DFT results

With PBEsol on r²SCAN geometries, we obtain for Sn diffusing by the vacancy mechanism in RuSi [Pm-3m] (starting from an Sn_Ru–V_Ru pair, whose minimum-energy arrangement puts Sn on the Si sublattice) (remark: the same calculation in r2SCAN missed its lab check; may not be converged with the cell's size; an upper bound) an activation energy of diffusion at a fixed vacancy concentration of 2.93 eV.

Calculations on K diffusing by the vacancy mechanism in Ti<sub>2</sub>AlC [P6<sub>3</sub>/mmc] (occupying the Al lattice site, associated with a missing Al atom) with PBEsol on r²SCAN geometries (remark: the same calculation in r2SCAN missed its lab check; a structure wasn't relaxed in its final electronic state) yield an activation energy of diffusion at a fixed vacancy concentration of 0.51 eV.

Calculations on Mg diffusing by the vacancy mechanism in ScAl [Pm-3m] (occupying the Al lattice site, associated with a missing Al atom) with RPBE on r²SCAN geometries (remark: the same calculation in r2SCAN missed its lab check; the whole cell distorts, so it may depend on the cell's size; an upper bound) yield an activation energy of diffusion at a fixed vacancy concentration of 2.54 eV.

With r2SCAN, we obtain for Cd diffusing by the vacancy mechanism in Ta<sub>2</sub>C [P-3m1] (occupying the Ta lattice site, associated with a missing Ta atom) (remark: this method missed its lab check) an activation energy of diffusion at a fixed vacancy concentration of 2.91 eV.

With RPBE on r²SCAN geometries, we obtain for Fe diffusing by the vacancy mechanism in MoC [P-6m2] (occupying the Mo lattice site, associated with a missing Mo atom) (remark: the same calculation in r2SCAN missed its lab check) an activation energy of diffusion at a fixed vacancy concentration of 2.79 eV.

Calculations on Au diffusing by the vacancy mechanism in Ni<sub>2</sub>Al<sub>3</sub> [P-3m1] (occupying the Ni lattice site, associated with a missing Ni atom) with RPBE on r²SCAN geometries (remark: the same calculation in r2SCAN missed its lab check; the whole cell distorts, so it may depend on the cell's size; an upper bound) yield an activation energy of diffusion at a fixed vacancy concentration of 2.41 eV.

Calculations on W migration by the vacancy mechanism in IrSi [Pnma] (on Ir's site, paired with a vacancy of Ir, axes b < a < c) with PBEsol on r²SCAN geometries (remark: the same calculation in r2SCAN missed its lab check; a lower path may be missing) yield an activation energy of diffusion at a fixed vacancy concentration of 3.23 eV.

Calculations on Sc diffusing by the vacancy mechanism in RhSi [Pnma] (replacing rhodium, paired with a rhodium vacancy, b the shortest and c the longest axis) with r2SCAN (remark: this method missed its lab check; an upper bound) yield an activation energy of diffusion at a fixed vacancy concentration of 2.64 eV.

Calculations on Be diffusing by the vacancy mechanism in NbSi<sub>2</sub> [P6<sub>2</sub>22] (occupying the Si lattice site, associated with a missing Si atom) with RPBE on r²SCAN geometries (remark: the same calculation in r2SCAN missed its lab check) yield an activation energy of diffusion at a fixed vacancy concentration of 0.91 eV.

Calculations on Na diffusing by the vacancy mechanism in TiC [Fm-3m] (occupying the Ti lattice site, associated with a missing Ti atom) with RPBE on r²SCAN geometries (remark: the same calculation in r2SCAN missed its lab check; a lower path may be missing) yield an activation energy of diffusion at a fixed vacancy concentration of 1.97 eV.

With optB86b-vdW on r²SCAN geometries, we obtain for Pt diffusing by the vacancy mechanism in MoN [Pnma] (Mo-site substitution plus Mo vacancy, b < c < a cell convention) (remark: the same calculation in r2SCAN missed its lab check; the perfect host can distort, which makes this less sure; a structure wasn't relaxed in its final electronic state) an activation energy of diffusion at a fixed vacancy concentration of 2.28 eV.

With PBEsol on r²SCAN geometries, we obtain for Bi diffusing by the vacancy mechanism in TiSi<sub>2</sub> [Fddd] (substitutional on the Si site, paired with V_Si, lattice parameters a < b < c) (remark: the same calculation in r2SCAN missed its lab check) an activation energy of diffusion at a fixed vacancy concentration of 0.51 eV.

Calculations on Mn migration by the vacancy mechanism in W2C [P-31m] (on W's site, paired with a vacancy of W) with r2SCAN (remark: this method missed its lab check; a lower path may be missing) yield an activation energy of diffusion at a fixed vacancy concentration of 2.69 eV.

Calculations on Ca diffusing by the vacancy mechanism in RuAl [Pm-3m] (occupying the Al lattice site, associated with a missing Al atom) with PBEsol on r²SCAN geometries (remark: the same calculation in r2SCAN missed its lab check; an upper bound; the vacancy wasn't relaxed in its final electronic state) yield an activation energy of diffusion at a fixed vacancy concentration of 3.03 eV.

Calculations on Cd diffusing by the vacancy mechanism in NiSi<sub>2</sub> [Fm-3m] (occupying the Si lattice site, associated with a missing Si atom) with PBEsol on r²SCAN geometries (remark: the same calculation in r2SCAN missed its lab check; an upper bound) yield an activation energy of diffusion at a fixed vacancy concentration of 1.29 eV.

Calculations on Be diffusing by the vacancy mechanism in TiN [Fm-3m] (occupying the N lattice site, associated with a missing N atom) with PBEsol on r²SCAN geometries (remark: the same calculation in r2SCAN missed its lab check) yield an activation energy of diffusion at a fixed vacancy concentration of 2.16 eV.